First-principles data

crystal  case  method  remark  result
reaction Al(C2H5)2(acac)* → Al(C2H5)(acac)* + C2H5* on Al-terminated θ-CuAl2(001)  acac: acetylacetonate  RPBE//rev-vdW-DF2  -  forward barrier Ea,fwd, referenced to the adsorbed reactant 0.77 eV; ETS − E(gas-phase reactant) 0.59 eV
N2H4* dissociation to NH2NH* + H* on NH/Rh(111) with 7.9 NH species/nm²  1.01 nm² of surface per periodic cell  RPBE//rev-vdW-DF2  the layer rearranges into a higher form than its reference, and a lower one may exist; the reactant is unbound in this method, so this means little  forward barrier Ea,fwd, referenced to the adsorbed reactant 1.37 eV
the reaction SiH2F* → SiHF* + H* on Mo/Si-terminated tetragonal MoSi2(110)  -  r²SCAN+rVV10//rev-vdW-DF2  the same calculation in rev-vdW-DF2 missed its lab check  forward barrier Ea,fwd, referenced to the adsorbed reactant 0.33 eV
the reaction (CH3)2NNH2* → CH3N(CH2)NH2* + H* on Ru(0001)  -  r²SCAN+rVV10//rev-vdW-DF2  the same calculation in rev-vdW-DF2 missed its lab check  forward barrier Ea,fwd, referenced to the adsorbed reactant 0.54 eV; ETS − E(gas-phase reactant) -1.52 eV